Calculated properties

Calculations on tetragonal AgMoNbRu$_{4}$Ti [P4mm] (2:2 superlattice) with r²SCAN yield a density of states N(E) averaged over approximately E$_{F}$ ± 0.4 eV of 0.482 states/eV per atom.

With HSE06, we obtain for K2Na2PoTe [P4mm] (1 + 1 superlattice) a formation energy of -1.1 eV per atom.

Calculations on tetragonal MnNiS$_{2}$ [P$\bar{4}$m2] with rev-vdW-DF2 yield a power reflection coefficient at 589 nm of 42.20 %, a n at 589 nm of 2.812, a k at 589 nm of 2.220, a n at 193 nm of 1.546 and a k at 193 nm of 1.613.

With MACE-MPA-0 (machine-learned potential), we obtain for orthorhombic Cl$_{2}$O$_{4}$PbSb$_{2}$Sn [Amm2] a formation energy of -1.4 eV per atom.

With SevenNet-0 (machine-learned potential), we obtain for Ag2SnAs2 [P-3m1] a bulk modulus of 57 GPa.

With AM05, we obtain for hexagonal AsAuSr [P6$_{3}$/mmc] a power reflection coefficient at 589 nm of 49.57 %, a n at 589 nm of 3.842, a k at 589 nm of 2.651, a n at 193 nm of 1.607 and a k at 193 nm of 1.581.

Calculations on orthorhombic LaRhSr [Cmcm] with HSE06 yield a formation energy of -0.6 eV per atom.

Calculations on trigonal AlNi$_{2}$Sn$_{2}$ [P$\bar{3}$m1] with r²SCAN yield a mean atomic volume of 17 Å^3/atom.

With vdW-DF-C09, we obtain for L11 PtAg [R-3m] a formation energy of -0.1 eV per atom.

With EAM (force field), we obtain for tetragonal AgCuFe$_{2}$Pd$_{4}$ [P4/mmm] (1:1 superlattice) a C44 of 70.14 GPa, a polycrystalline Poisson's ratio ν (Hill average) of 0.370, a polycrystalline longitudinal sound velocity of 4.571 km s⁻¹, a v$_{t}$ (polycrystal) of 2.077 km s⁻¹ and an elastic Debye temperature θ$_{D}$ of 289.5 K.

Calculations on inverse Heusler Fe$_{2}$GaNi with PET-OMat-S (machine-learned potential) yield an arithmetic mean of the Voigt and Reuss shear moduli of 74.26 GPa, an isotropic Young's modulus in the Voigt–Reuss–Hill (VRH) scheme of 193.8 GPa, a C11 of 208.3 GPa, a C12 of 143.8 GPa, a C44 of 128.3 GPa and a polycrystalline Poisson's ratio ν (Hill average) of 0.305.

Calculations on orthorhombic CaMgO$_{6}$Sn$_{2}$ [Amm2] (1:1 superlattice) with HSE06 yield a calculated VBM–CBM gap of 4.0 eV.